Computed values

Calculations on CuCrF6 in R-3, rhombohedral with r²SCAN yield a formation energy from the elements of -2.42 eV atom⁻¹.
With HSE, we obtain for Al2Te2O5(TeO3)2 in P1 a mean atomic volume of 18.6 Å³ per atom.
Calculations on tetragonal bismuth oxide bromide with HSE06+D3 yield a magnetic moment of 0.00 Bohr magnetons per atom.
Calculations on NdRhCu in Imma, orthorhombic with r²SCAN yield a G of 36 GPa and a Young's modulus of 99 GPa.
With r²SCAN, we obtain for RbLaO2 in R-3m a calculated E_gap of 3.87 eV.
With a calculation of effective masses (r2SCAN on HSE06's structure, without spin-orbit coupling), we obtain for ordered Mg0.5Hg0.5O in R-3m, rhombohedral a splitting between the spin-up and spin-down conduction band minima of 0.00 eV, an energy separation to the next conduction band at the CBM of 3.15 eV, a smallest separation ΔE_min to the next band for near-edge hole states of 0.00 eV, a hole effective mass in the lightest direction of 1.41 m0, an effective hole mass mh* along the direction of largest mass of 2.82 m0 and a splitting between the spin-up and spin-down valence band maxima of 0.00 eV.
Calculations on Mg2ZnAs2 in P3m1, trigonal with r²SCAN yield a κ_lat along the a axis at 300 K from the phonon Boltzmann equation in r2SCAN of 2.07 W/(m K), a κ_lat,b (300 K, BTE, r2SCAN) of 2.07 W/(m K), a lattice contribution to the c-axis thermal conductivity at 300 K from Boltzmann transport theory at the r2SCAN level of 1.21 W/(m K), a κ-weighted median phonon MFP (r2SCAN, BTE, 300 K) of 8.5 nm, an average lattice thermal conductivity κL at 300 K without isotope scattering (Boltzmann transport equation, r2SCAN) of 1.80 W/(m K) and a r2SCAN BTE 4ph share of heat-carrying phonon scattering at T = 300 K of 12.0 %.
Calculations on coesite (silica) in C2/c, monoclinic with r²SCAN yield a TD-DFT optical penetration depth δp at λ = 30.4 nm of 20.6 nm, a TD-DFT optical penetration depth δp at λ = 58.4 nm of 6.2 nm, a 30.4 nm reflectivity calculated with time-dependent DFT of 0.81 % and a 58.4 nm reflectivity calculated with time-dependent DFT of 15.0 %.
With TASK, we obtain for Ag2ZrTe3 in C2/m, monoclinic a calculated Eg^dir − Eg (TASK) of 0.14 eV.
With r²SCAN, we obtain for the (11-2) surface of La2MgGeO6 in P21/c an E_surf of 1.26 J/m2.
Calculations on Be2GeSiN4 in I-4, tetragonal with r2SCAN+rVV10 yield a mean atomic volume of 8.7 Å³ per atom.
Calculations on BaBiBS4 in C2/m, monoclinic with r²SCAN yield a highest zone-centre vibrational wavenumber excluding the longitudinal-optical (LO) shift of 910 1/cm.
With Boltzmann equation in the hybrid HSE06, we obtain for Cu2ZnGeTeS3 in Cm, monoclinic an off-diagonal share of the lattice thermal conductivity at 300 K in an HSE06 BTE calculation of 1.97 %, a ratio of κL along the most conductive direction to that along the least conductive at 300 K (Boltzmann transport, HSE06) of 1.24, a lowest principal lattice thermal conductivity (LTC) at 300 K from an HSE06 phonon BTE calculation of 5.33 W/(m K), a mode-averaged relative phonon linewidth ⟨Γ/ω⟩ (HSE06 + BTE, 300 K) of 3.10 % and a directionally averaged HSE06 κL at 300 K of 5.89 W/(m K).
Measurements on Ba2InSbO6 (tetragonal) find a density of 7.33 g/cm³. Calculations on Ba2InSbO6 in Fm-3m with r2SCAN+rVV10 yield a ρ of 7.15 g/cc, an energy relative to the most stable decomposition products of -90 meV atom⁻¹ and an atomization energy per atom of 5.19 eV atom⁻¹.
Calculations on Co2AsTe2 in P63/mmc, hexagonal with r2SCAN+rVV10 yield a G of 30 GPa and a Young's modulus of 77 GPa.
With r²SCAN, we obtain for TlBi3O4Br2 in Amm2, orthorhombic a bulk modulus K of 41 GPa.